C-type O₃Y₂, nickel substitutional on yttrium (Ni_Y), charge 0, spin 1/2, on the Y site with 6 O at a mean 2.28 Å, about Ci symmetry, nucleus: Y with 6 O at 2.23 to 2.34 Å, 3.96 Å from the atom with the most spin, mean of 2 alike by HSE06 (remark: hardly checked against measurements for such a metal; the isotropic part lacks core polarization) -> smallest-magnitude principal value of the ⁸⁹Y hyperfine tensor 0.07 MHz, intermediate-magnitude principal component of A(⁸⁹Y) 0.21 MHz, ⁸⁹Y hyperfine A-tensor eigenvalue of largest magnitude 1.02 MHz